TaHI4* on Al-terminated Al3Ta(110) | rev-vdW-DF2 | d(Ta_ads–Al_surf), shortest: 2.65 Å | shortest Ta-Ta bond length at the adsorbate/surface interface: 2.88 Å | d(H_ads–Ta_surf), shortest: 1.85 Å | d(I_ads–Al_surf), shortest: 2.70 Å | Ta-H bond length of the adsorbed species: 1.88 Å | longest Ta–I bond in the adsorbed species: 3.12 Å